Simulation summary

Si-site vacancy at the Si/W-terminated (103) facet of WSi₂ (C11b), ideal cut; RPBE + transition-state theory with r²SCAN vibrations (remark: the same calculation in r2SCAN missed its lab check on pure metals' adatoms; this ideal face wouldn't be stable in equilibrium); base-10 logarithm of the defect diffusion coefficient (cm²/s) parallel to [010] at 300 °C: -8.8